Simulation summary

[revPBE] rhombohedral ordered PbHf0.5Ti0.5O3 (R3m, No. 160) (remark: doubtful: it includes the strain energy of another functional's geometry): relative total energy (P4/mmm phase taken as zero) = -20.04 meV atom⁻¹